Q: What does HISS give for C on O's site with added F near the interface of amorphous SiO2 on amorphous InGaZnO4 (model 2) (6.6 Å into the amorphous InGaZnO4 from interface 1) (remark: one site in one model; the glass itself may hold the carrier; includes a wider rearrangement of the stack; an unsure charge correction; the same calculation in HSE06 missed its lab check)?
A: The (+5/+3) charge transition level above the VBM of amorphous InGaZnO$_4$ is 2.98 eV.